Simulation summary

| compound | system | theory | remark | result |
|---|---|---|---|---|
| N on O's site in amorphous In-Ga oxide (In:Ga = 1:2) | at an O site originally bonded to Ga at 1.89 Å, Ga at 2.10 Å, In at 2.21 Å, In at 2.24 Å, Fermi level at the conduction band minimum, against ½N2 and ½O2 | r²SCAN | a learned potential made the glass; not checked against measurements, and a related check on crystals missed; a single hole may be bound too weakly; one site in one model | E^f (q = 0) 4.55 eV |
| Mo(NH3)F5/β-Mo2N(001) (mixed Mo/N termination) | - | optB88-vdW//rev-vdW-DF2 | the same calculation in rev-vdW-DF2 missed its lab check | formation energy w.r.t. Mo(s) + HF(g) + NH3(g) + H2(g) -6.41 eV |
| O interstitial in amorphous In-Ga-Zn-O (In:Ga:Zn = 4:2:3) | at a site where it rests at charge 0 as a peroxide ion, with O bonded to Ga at 1.96 Å, Zn at 2.07 Å, and O bonded to Zn at 2.19 Å, In at 2.29 Å, In at 2.37 Å, Fermi level at the conduction band minimum, against ½O2 | DD-PBE0 | a learned potential made the glass; not checked against measurements, and a related check on crystals missed; one site in one model | E^f (q = 0) 0.77 eV; E^f (q = -2) -0.83 eV |
| SiH on Si-terminated C54 TiSi2(111) with 17.6 preadsorbed Si atoms per nm² | surface cell area 1.36 nm² | optB88-vdW//rev-vdW-DF2 | the same calculation in rev-vdW-DF2 missed its lab check on clean surfaces; the surface itself rearranges; the layer rearranges into a lower form than its reference; an adsorbed state may be short-lived; the layer has a lower arrangement that the search missed; the search may have missed a lower arrangement of the layer | ΔE_form (ref. SiH4(g) and H2(g)) -0.10 eV; adsorption energy penalty vs. the clean surface (positive = weaker binding) -0.11 eV |